When hexagonal Tl [P6_3/mmc, #194] is calculated with r²SCAN, the energy given off on taking up solid Al is 0.00 eV per Al atom and the mass that the first step takes up as Al is 0.0 %.
We ran r²SCAN+rVV10 with HSE06 band edges on a trigonal CaI2 (0001)/hexagonal Na3As (0001) junction and found that its valence offset (film less substrate) is -3.52 eV and its conduction offset (film less substrate) is 0.0442 eV.